[revPBE] Lu (0001) surface (P6₃/mmc), 10.9 Å film (remark: doubtful: it includes the strain energy of another functional's geometry): surface energy σ = 1.06 J m-2
[DFT-LDA] Al₃NPAs (112̄0) surface (P3m1), 7.3 Å film (remark: doubtful: it includes the strain energy of another functional's geometry): surface energy σ = 0.51 J m-2
[PET-OMAD-S (machine-learned potential)] dhcp Al (0001) surface (P6₃/mmc), 16.5 Å film: surface energy σ = 0.97 J m-2; vs lab value: Al (Fm-3m): mean surface energy 1.14 J/m² (in ultra high vacuum or helium)
[PBE+D3(BJ)] MgZn5O6 (P31m), (10-10) surface, 4.9 Å film (remark: doubtful: it includes the strain energy of another functional's geometry): surface energy σ = 1.21 J m-2